Calculated properties

Within RPBE//rev-vdW-DF2, WO(ads) on Si-terminated t-WSi2(112) (O precoverage = 12.1 nm⁻²) (simulation cell of 1.24 nm² in the surface plane) (remark: the same calculation in rev-vdW-DF2 missed its lab check on clean surfaces; the surface itself rearranges; the layer rearranges into a higher form than its reference, and a lower one may exist; may include a further rebuilding of the surface) is found to have a formation energy relative to W(s), H2O(g) and H2(g) of 2.16 eV and an E_ads − E_ads(clean surface), positive if weaker of 2.61 eV.

Within RPBE//rev-vdW-DF2, CHCHCCHC(ads) on HfSi(210) (Si-term., b < c < a) (remark: the same calculation in rev-vdW-DF2 missed its lab check) is found to have a formation energy relative to CH4(g) and H2(g) of 7.21 eV.

Within DFT-r2SCAN, Ga on Al's site near the interface of amorphous Al2O3 on amorphous In3GaZn2O8 (4.4 Å into the amorphous Al2O3 from interface 2, at a site bonded to 5 O, Fermi level at the VBM of amorphous In3GaZn2O8, against α-Ga and fcc Al) (remark: one site in one model; not checked against measurements) is found to have an E_form(q = 0) of 3.04 eV.

Within r2SCAN+rVV10, interstitial H near the interface of amorphous Al2O3 on monolayer WSe2 (3.3 Å into the amorphous Al2O3 from interface 2, bonded to 1 O at charge +1, bonded to 2 Al at charge -1, Fermi level at the VBM of monolayer WSe2, against H2 molecules) (remark: one site in one model; includes a wider rearrangement of the stack; not checked against measurements) is found to have an E_form(q = +1) of -0.80 eV.

Within HISS, interstitial C near the interface of SiO2 on 4H-SiC(11-20) (2.5 Å into the amorphous SiO2 from interface 2, bonded to 2 O + 1 Si at charge +2, bonded to 2 O + 1 Si at charge -2, Fermi level at the VBM of 4H-SiC, against graphite) (remark: one site in one model; includes a wider rearrangement of the stack; not checked against measurements) is found to have an E_form(q = 0) of 3.22 eV.

Within optB88-vdW//rev-vdW-DF2, AlH(iPr-amd) adsorbed on Al-terminated Ni2Al3(10-11) (iPr-amd: N,N'-diisopropylacetamidinate) (remark: the same calculation in rev-vdW-DF2 missed its lab check) is found to have a ΔE_form (ref. Al(s), CH4(g), NH3(g), H2(g)) of 3.63 eV.

atomic Al adsorbed on Al-terminated γ-TiAl(110) precovered with 17.5 Al per nm² (simulation cell of 1.37 nm² in the surface plane) was studied in r2SCAN+rVV10//rev-vdW-DF2 (remark: the same calculation in rev-vdW-DF2 missed its lab check on clean surfaces; the slab's lower magnetic state isn't used), where its formation energy against Al(s) equals 0.15 eV and its E_ads − E_ads(clean surface), positive if weaker equals -0.15 eV.

amorphous indium gallium oxide (1:5 In:Ga) with one O replaced by Cl (on a threefold O site with Ga neighbors at 1.83, 1.95 and 1.95 Å in the pristine host, Fermi energy at the conduction band edge, with respect to ½Cl2 and ½O2) was studied in HSE06 (relaxed in HSE06) (remark: a learned potential made the glass; not checked against measurements; one site in one model; includes a lasting rearrangement of the glass), where its E_form, charge state +1 equals 2.08 eV.

Within DD-PBE0, oxygen vacancy in amorphous In–Si–O (In:Si = 5:1) (mean over sites, Fermi level at the conduction band minimum, against ½O2) (remark: a learned potential made the glass; not checked against measurements) is found to have an E_form, charge state +2 of 3.51 eV.

Within RPBE//rev-vdW-DF2, Rh(cod)Cp adsorbed on Rh(111) precovered with 7.6 CO per nm² (1.57 nm² cell, cod: 1,5-cyclooctadiene) (remark: the same calculation in rev-vdW-DF2 missed its lab check on clean surfaces) is found to have a formation energy (against Rh(cod)Cp(g)) of 0.12 eV and an E_ads − E_ads(clean surface), positive if weaker of -0.06 eV.

Within r2SCAN+rVV10//rev-vdW-DF2, SiF2CH3 adsorbed on Si/Ti-terminated C54-TiSi2(131) (axes a < b < c) (remark: the same calculation in rev-vdW-DF2 missed its lab check) is found to have a ΔE_form (ref. CH4(g), SiH4(g), HF(g), H2(g)) of -3.96 eV.

C adatom on Si-terminated NiSi2(111) at an Si precoverage of 15.6 nm⁻² (simulation cell of 1.15 nm² in the surface plane) was studied in optB88-vdW//rev-vdW-DF2 (remark: the same calculation in rev-vdW-DF2 missed its lab check on clean surfaces; the surface itself rearranges; an adsorbed state may be short-lived), where its formation energy relative to CH4(g) and H2(g) equals 2.88 eV and its E_ads − E_ads(clean surface), positive if weaker equals -0.18 eV.